Relaxed structures from a DFT study of these cases:
- atomic H on the Mo(111) surface; 1.9 H atoms/nm²
- subsurface interstitial H under the Mo(111) surface; 1.9 H atoms/nm²
- inward diffusion of H at the Mo(111) surface; 1.9 H atoms/nm²
- outward diffusion of H at the Mo(111) surface; 1.9 H atoms/nm²
- the transition state for diffusion of H into the Mo(111) surface; 1.9 H atoms/nm²

They can include metastable forms, forms that only their symmetry keeps from distorting, and reference structures, such as a clean host or a free molecule. Many lattices were held, and may come from another functional. Learned potentials proposed many of the starting structures, and made any amorphous part.

A slab (1 H and 36 Mo atoms), relaxed in rev-vdW-DF2 with the first 9 atoms held:
37
Lattice="7.7127 0 0 -3.8564 6.6794 0 0 0 23.5" pbc="T T F"
Mo 2.571 0 5.5
Mo -1.286 2.227 5.5
Mo 2.571 4.453 5.5
Mo 5.142 0 6.409
Mo 1.286 2.227 6.409
Mo -2.571 4.453 6.409
Mo 0 0 7.318
Mo 3.856 2.227 7.318
Mo 0 4.453 7.318
Mo 2.57 0.001 8.072
Mo -1.286 2.226 8.072
Mo 2.57 4.452 8.072
Mo 5.142 0 9.052
Mo 1.289 2.226 9.066
Mo -2.571 4.453 9.052
Mo 3.86 2.226 9.96
Mo -0.003 4.458 9.956
Mo 3.853 6.675 9.956
Mo -1.285 2.226 10.882
Mo 2.571 4.455 10.885
Mo -1.285 6.678 10.885
Mo 5.143 0.003 11.805
Mo 1.276 2.226 11.766
Mo 5.143 4.449 11.805
Mo 0.007 0.009 12.715
Mo 3.855 2.226 12.723
Mo 0.007 4.444 12.715
Mo -1.275 2.227 13.679
Mo 2.571 4.46 13.662
Mo -1.285 6.673 13.662
Mo 5.146 0.008 14.434
Mo -2.566 4.445 14.434
Mo 1.303 2.226 14.474
Mo 3.823 2.226 15.192
Mo -0.014 4.482 15.169
Mo 3.842 6.65 15.169
H 2.119 2.226 16.163

A slab (1 H and 36 Mo atoms), relaxed in rev-vdW-DF2 with the first 9 atoms held:
37
Lattice="7.7127 0 0 -3.8564 6.6794 0 0 0 23.5" pbc="T T F"
Mo 2.571 0 5.5
Mo -1.286 2.227 5.5
Mo 2.571 4.453 5.5
Mo 5.142 0 6.409
Mo 1.286 2.227 6.409
Mo -2.571 4.453 6.409
Mo 0 0 7.318
Mo 3.856 2.227 7.318
Mo 0 4.453 7.318
Mo 2.576 0.004 8.078
Mo -1.28 2.22 8.065
Mo 2.567 4.452 8.07
Mo 5.11 4.469 9.001
Mo 5.148 0.003 9.052
Mo 1.288 2.223 9.054
Mo 3.847 2.215 9.976
Mo 0.069 4.473 9.957
Mo 3.86 6.669 9.978
H -1.613 3.903 10.456
Mo 2.573 0.009 10.907
Mo 6.44 2.152 10.924
Mo 2.581 4.449 10.909
Mo 1.289 2.22 11.835
Mo 1.284 6.667 11.839
Mo 5.108 4.468 11.903
Mo 7.708 0.001 12.747
Mo 3.856 2.215 12.74
Mo 0.002 4.444 12.753
Mo 6.421 2.229 13.738
Mo 2.568 4.447 13.737
Mo -1.287 6.672 13.737
Mo 1.288 2.217 14.462
Mo 5.135 4.453 14.491
Mo 1.284 6.674 14.463
Mo 7.701 0.009 15.197
Mo 3.847 2.213 15.194
Mo 0.012 4.445 15.194

A slab (1 H and 36 Mo atoms), relaxed in rev-vdW-DF2 with the first 9 atoms held:
37
Lattice="7.7127 0 0 -3.8564 6.6794 0 0 0 23.5" pbc="T T F"
Mo 2.571 0 5.5
Mo -1.286 2.227 5.5
Mo 2.571 4.453 5.5
Mo 5.142 0 6.409
Mo 1.286 2.227 6.409
Mo -2.571 4.453 6.409
Mo 0 0 7.318
Mo 3.856 2.227 7.318
Mo 0 4.453 7.318
Mo 2.569 0.001 8.072
Mo 6.424 2.224 8.075
Mo 2.57 4.454 8.075
Mo 1.29 2.219 9.041
Mo 5.137 4.452 9.048
Mo 5.146 0.004 9.053
Mo -0.043 4.474 9.919
Mo 0.006 0.004 9.967
Mo 3.857 2.221 9.969
Mo 6.414 2.215 10.905
Mo 2.639 4.475 10.886
Mo -1.285 6.673 10.902
H 0.97 3.874 11.328
Mo 5.141 0.006 11.833
Mo -2.563 4.448 11.836
Mo 1.297 2.155 11.858
Mo 3.857 2.221 12.737
Mo 3.851 6.664 12.738
Mo -0.027 4.463 12.797
Mo 6.424 2.215 13.73
Mo 2.579 4.446 13.74
Mo -1.292 6.678 13.74
Mo 1.28 2.216 14.473
Mo 5.135 4.445 14.474
Mo 1.284 6.678 14.467
Mo 3.856 2.217 15.192
Mo -0.002 4.452 15.216
Mo 3.85 6.669 15.196

A slab (1 H and 36 Mo atoms), relaxed in rev-vdW-DF2 with the first 9 atoms held:
37
Lattice="7.7127 0 0 -3.8564 6.6794 0 0 0 23.5" pbc="T T F"
Mo 2.571 0 5.5
Mo -1.286 2.227 5.5
Mo 2.571 4.453 5.5
Mo 5.142 0 6.409
Mo 1.286 2.227 6.409
Mo -2.571 4.453 6.409
Mo 0 0 7.318
Mo 3.856 2.227 7.318
Mo 0 4.453 7.318
Mo 2.572 0 8.073
Mo -1.285 2.227 8.072
Mo 2.573 4.453 8.073
Mo 5.143 0.001 9.05
Mo -2.569 4.452 9.05
Mo 1.283 2.226 9.052
Mo 0.001 0 9.956
Mo 3.861 2.226 9.959
Mo 0.002 4.453 9.956
Mo -1.286 2.227 10.894
Mo 2.57 4.454 10.881
Mo -1.285 6.678 10.882
Mo 1.295 2.225 11.794
Mo 5.139 4.456 11.803
Mo 1.284 6.677 11.804
Mo 0 0.001 12.704
Mo 3.856 2.228 12.706
Mo -0.003 4.45 12.708
Mo 6.417 2.218 13.71
Mo 2.57 4.452 13.692
Mo -1.282 6.677 13.693
Mo 1.321 2.229 14.437
Mo 5.12 4.463 14.429
Mo 1.27 6.674 14.428
Mo 3.837 2.227 15.171
Mo -0.019 4.466 15.157
Mo 3.845 6.666 15.154
H -0.273 2.356 15.515

A slab (1 H and 36 Mo atoms), relaxed in rev-vdW-DF2 with the first 9 atoms held:
37
Lattice="7.7127 0 0 -3.8564 6.6794 0 0 0 23.5" pbc="T T F"
Mo 2.571 0 5.5
Mo -1.286 2.227 5.5
Mo 2.571 4.453 5.5
Mo 5.142 0 6.409
Mo 1.286 2.227 6.409
Mo -2.571 4.453 6.409
Mo 0 0 7.318
Mo 3.856 2.227 7.318
Mo 0 4.453 7.318
Mo 2.573 0 8.073
Mo -1.284 2.227 8.073
Mo 2.572 4.453 8.071
Mo 1.288 2.228 9.05
Mo 1.287 6.678 9.05
Mo 5.139 4.453 9.052
Mo 0.002 0 9.956
Mo 3.858 2.226 9.956
Mo 0.005 4.453 9.959
Mo 2.571 0.001 10.881
Mo -1.285 2.225 10.881
Mo 2.571 4.453 10.892
Mo 5.139 0.003 11.805
Mo 1.284 2.224 11.804
Mo -2.561 4.453 11.792
Mo 3.855 2.23 12.706
Mo 0 4.453 12.706
Mo 3.853 6.676 12.707
Mo 2.572 0.002 13.693
Mo -1.284 2.227 13.692
Mo 2.56 4.45 13.705
Mo 5.121 0.01 14.429
Mo 1.267 2.219 14.429
Mo -2.535 4.454 14.435
Mo 7.691 0.003 15.155
Mo 3.838 2.221 15.155
Mo -0.018 4.453 15.171
H 3.596 4.501 15.525

A slab (1 H and 36 Mo atoms), relaxed in rev-vdW-DF2 with the first 9 atoms held:
37
Lattice="7.7127 0 0 -3.8564 6.6794 0 0 0 23.5" pbc="T T F"
Mo 2.571 0 5.5
Mo -1.286 2.227 5.5
Mo 2.571 4.453 5.5
Mo 5.142 0 6.409
Mo 1.286 2.227 6.409
Mo -2.571 4.453 6.409
Mo 0 0 7.318
Mo 3.856 2.227 7.318
Mo 0 4.453 7.318
Mo -1.282 2.226 8.075
Mo 2.571 4.453 8.066
Mo -1.285 6.678 8.076
Mo 5.141 4.453 9.049
Mo 5.142 0.001 9.051
Mo 1.284 2.225 9.051
Mo 0.003 0.003 9.961
Mo 3.862 2.218 9.952
Mo 0.001 4.452 9.959
Mo 2.579 0.006 10.891
Mo -1.283 2.221 10.893
Mo 2.542 4.467 10.857
Mo 1.274 2.215 11.823
Mo -2.504 4.468 11.796
Mo 1.286 6.675 11.829
H 3.479 3.994 12.362
Mo 7.711 0.001 12.721
Mo 3.86 2.193 12.731
Mo 0.01 4.453 12.721
Mo -1.28 2.23 13.718
Mo -1.29 6.665 13.723
Mo 2.5 4.488 13.844
Mo -2.553 4.449 14.444
Mo 5.124 0.028 14.478
Mo 1.275 2.208 14.457
Mo 0.003 0.001 15.176
Mo 3.85 2.225 15.18
Mo -0.025 4.446 15.195
